the oxygen vacancy with added NH near the interface of orthorhombic HfO₂(100) on amorphous SiO₂ (in orthorhombic HfO₂, 0.7 Å from interface 1) was studied in r²SCAN (remark: one site in one model; the passivant doesn't stay bonded at the defect; includes a wider rearrangement of the stack; its depth differs with its charge; the same calculation in HSE06 missed its lab check), where its ε(+6/+4) − E_VBM (orthorhombic HfO₂) equals 0.22 eV.